DFT results

crystal; space group; system; functional; remark; result; experiment
LiAg₃Pd₂H₄; Amm2; -; PET-MAD-S 1.6 (machine-learned potential); -; cell volume per atom 11.2 A^3/atom; -
ceria (CeO₂); -; -; GGA-PBE; -; formation energy from the elements -3.42 eV per atom; formation enthalpy -1088.3 kJ/mol
Cr₂AgTe₄; I4₁/amd; lithium replacing silver (Li_Ag), 1 out of 4; GGA-PBEsol; -; "lattice constant a 7.963 Å; lattice parameter c 11.28 Å; ⟨d⟩ from the doped site to its 4 NNs 2.649 Å; ΔV_atom/V_atom -0.329 %"; -
LaSiGeNbO8; I-4m2; -; r2SCAN meta-GGA; -; compression modulus 190 GPa; -
Al₄C₂Si; R3̄m; -; GGA-PBE; without LO-TO splitting; highest optical phonon frequency at Γ 804 cm⁻¹; -
tetragonal SiS₂; I4̄2d; neutral vacant sulfur site (Va_S), calculated in a cell of 24 atoms; HSE06@PBE; -; "calculated widest DOS gap near the Fermi level E_F 3.688 eV; calculated gap between the highest occupied and lowest unoccupied levels 3.688 eV"; -
rock-salt TiN; Fm-3m; (110) surface, 6.0 Å film; GGA-PBE; -; electron work function 3.27 eV; TiN (Fm-3m): work function 4.7 eV
Bi₂Te; P3̄m1; -; r2SCAN+rVV10; doubtful; D(E) averaged from about 0.4 eV below to about 0.4 eV above E_F 0.501 states/eV per atom; -
ordered Sc₀.₈Al₀.₂N; C2/m; -; GGA-PBE; -; min. internuclear distance 2.148 Å; -
ZrMoTi6S16; Immm; -; r2SCAN meta-GGA; -; cell volume per atom 19.9 A^3/atom; -
CaInAlO₄; R3m; (112̄0)-oriented surface, slab thickness = 5.1 Å; GGA-PBEsol; -; "average nearest-neighbour interatomic distance 1.943 Å; film thickness measured between the outermost atomic centers 3.944 Å; min. internuclear distance 1.775 Å"; -
Fe₃Ni₂; Fmmm; (0 1 0)-oriented surface, slab thickness = 3.8 Å; GGA-PBE; -; "average nearest-neighbour interatomic distance 2.404 Å; film thickness measured between the outermost atomic centers 1.878 Å; min. internuclear distance 2.357 Å"; -
Ag; Fm-3m; (111) surface, 9.6 Å film; SCC-DFTB (tight binding); -; D(E) averaged from about 0.2 eV below to about 0.2 eV above E_F 0.360 states/eV per atom; -
Ga3AlN3P; P3m1; -; GGA-PBEsol; -; D(E) averaged from about 0.4 eV below to about 0.4 eV above E_F 0.059 states/eV per atom; -
ordered CdS₀.₅Te₀.₅; Pmn2₁; -; PET-OMAD-S (machine-learned potential); -; cell volume per atom 29.1 A^3/atom; -
scotlandite (PbSO₃); -; -; GGA-PBEsol; -; average distance from S to its 3 nearest neighbors 1.545 Å; -
ReWMo₂P₄I₄; Pm; -; optB88-vdW; -; D(E) averaged from about 0.4 eV below to about 0.4 eV above E_F 0.584 states/eV per atom; -
TiCrN₂; P4/mmm; -; r2SCAN meta-GGA; -; "lattice constant a 2.977 Å; lattice parameter c 4.184 Å"; -
MgZnLa4O8; Cmmm; -; PBE+D3+U; doubtful; hole effective mass m_h* harmonically averaged over directions 1.921 m_0; -
ZrNb2; P-6m2; -; r2SCAN meta-GGA; -; "lattice constant a 4.937 Å; lattice parameter c 2.784 Å; crystallographic density D_x 7.827 g/cc; average nearest-neighbour interatomic distance 2.784 Å; average distance from Nb to its 11 nearest neighbors 3.058 Å"; -
Hf2PtNiSn2; R3m; (11-20) surface, 8.7 Å film; GGA-PBEsol; -; "average nearest-neighbour interatomic distance 2.577 Å; film thickness measured between the outermost atomic centers 7.093 Å; min. internuclear distance 2.466 Å"; -
ordered InP₀.₆Sb₀.₄; Imm2; (1 0 0)-oriented surface, slab thickness = 6.5 Å; r2SCAN meta-GGA; -; surface energy per unit area 0.59 J/m²; -
IrPtCo₂Ni₄Si₈; Cm; -; GFN1-xTB (tight binding); doubtful: it relaxed to a cell whose proportions differ from the given one's by over 8%; cell volume per atom 13.9 A^3/atom; -
InGaO₃; R3̄; neutral native gallium interstitial (Gaᵢ), 40-atom cell, μ_i = μ_i(pure element); GGA-PBEsol; -; formation energy 4.52 eV; -